Simulation summary

## LiFe2OCl5 (Cm, monoclinic)
r²SCAN+U+rVV10 results
volume: 19.4 Å³/atom

## Fe3NiAs4 (Pmc21, orthorhombic)
r²SCAN results
largest atomic moment: 2.12 μB
magnetisation: 0.00 T
size of the spin polarisation at Fermi level: 0.0 %
lead of parallel spins over the best other order: -114 meV per magnetic atom